Computed values

HSE06 ΔSCF on r²SCAN geometries gives a Pt interstitial in alpha-Al$_2$O$_3$ (R-3c) (charge 0, atom: Al with 3 O at 1.73 to 1.83 Å and 1 Pt at 2.20 Å, 2.2 Å from the defect) (remark: such values missed their lab check, which had only other elements) a binding-energy shift of the Al 2p photoemission peak from its position in the defect-free material of -0.56 eV.
r²SCAN ΔSCF predicts that the N vacancy in AlN (charge -1, atom: Al with 3 N at 1.90 to 1.94 Å, 1.9 Å from the defect) (remark: such values missed their lab check, which had only other elements; the ground state's spin is unsure) has a binding-energy shift of the Al 2p photoemission peak from its position in the defect-free material of -1.32 eV, an initial-state contribution to the Al 2p core-level shift relative to the perfect crystal of -0.68 eV and a final-state term of the Al 2p CLS (referenced to the defect-free bulk) of -0.64 eV.
HSE06 ΔSCF gives an Al atom (bonded to 5 O at 1.81 to 1.91 Å; 2.1 Å from the defect's centre; 1.8 Å into the amorphous Al2O3 from the interface at the Ga face (0001) of GaN) at an O vacancy (charge 0; 0.8 Å into the amorphous Al2O3 from the interface at the Ga face (0001) of GaN) in a stack of Al2O3 on GaN(0001) (remark: atoms' shifts narrowly missed their lab check; one small model of the interface; the glass has partly ordered; the frozen core made Al's shifts 12% off in test molecules) a change in the same atom's Al 2p binding energy on introducing the defect of 0.11 eV.
HSE06 ΔSCF gives an Al atom (bonded to 3 O at 1.78 to 1.88 Å and 1 N at 1.89 Å; 3.5 Å from the defect's centre; 0.9 Å into the amorphous Al2O3 from the interface at the N face (000-1) of Al0.25Ga0.75N) at an O vacancy (charge +2; 2.9 Å into the amorphous Al2O3 from the interface at the N face (000-1) of Al0.25Ga0.75N) in a stack of Al$_2$O$_3$/Al$_{0.25}$Ga$_{0.75}$N(0001) (remark: atoms' shifts narrowly missed their lab check; one small model of the interface; the glass has partly ordered; includes a wider rearrangement of the stack; atoms move off their sites; the frozen core made Al's shifts 12% off in test molecules) a change in the same atom's Al 2p binding energy on introducing the defect of 1.58 eV.
r²SCAN ΔSCF on HSE06 geometries predicts that an Al atom (bonded to 5 O at 1.76 to 1.95 Å; 5.0 Å into the amorphous Al2O3 from the interface) in a stack of orthorhombic HfO2(100) on amorphous Al2O3 (remark: atoms' shifts narrowly missed their lab check; one small model of the interface; the frozen core made Al's shifts 12% off in test molecules) has an aluminum 2p binding energy minus its average over the interior of the amorphous Al$_2$O$_3$ layer of -0.06 eV.
LAK ΔSCF on r²SCAN geometries gives an Al atom (bonded to 7 Ti at 2.68 to 2.92 Å and 1 Hf at 2.75 Å; 3.8 Å from the defect's centre; 0.3 Å into the electrode from the electrode's outer plane) at Si on Hf's site (3.2 Å into the amorphous HfO2 from the electrode's outer plane) in a stack of metal-insulator-metal stack (amorphous HfO$_2$, Ti$_3$AlC(001) electrodes) (remark: atoms' shifts narrowly missed their lab check; one small model of the interface; the stack's own moments are left out; the frozen core made Al's shifts 12% off in test molecules) a change in the same atom's Al 2p binding energy on introducing the defect of -0.15 eV.
HSE06 ΔSCF predicts that an Al atom (bonded to 3 O at 1.76 to 1.78 Å and 1 N at 1.82 Å; bonded to the added N; 0.5 Å into the amorphous Al2O3 from the interface) at an O vacancy with added NH (charge 0; 1.2 Å into the amorphous InGaZnO4 from the interface) in a stack of amorphous Al$_2$O$_3$/amorphous InGaZnO$_4$ heterostructure (remark: atoms' shifts narrowly missed their lab check; one small model of the interface; the frozen core made Al's shifts 12% off in test molecules) has a change in the same atom's Al 2p binding energy on introducing the defect of -0.22 eV.
PBEsol ΔSCF on HSE06 geometries predicts that an Al atom (bonded to 4 O at 1.85 to 1.92 Å; 2.0 Å from the defect's centre; 4.6 Å into the amorphous Al2O3 from the interface) at an O vacancy (charge 0; 4.5 Å into the amorphous Al2O3 from the interface) in a stack of Al2O3 on cation-terminated In0.5Ga0.5As(001) (remark: atoms' shifts narrowly missed their lab check; one small model of the interface; the alloy is an ordered stand-in; the frozen core made Al's shifts 12% off in test molecules) has an Al 2p core-level shift with respect to the mean binding energy in the interior of a-Al$_2$O$_3$ without the defect of -0.21 eV, an Al 2p ΔBE (initial-state part, ref. mean BE inside a-Al$_2$O$_3$ without the defect) of 0.52 eV and an Al 2p binding energy shift arising from final-state effects, relative to the average line inside the amorphous Al$_2$O$_3$ in the absence of the defect of -0.73 eV.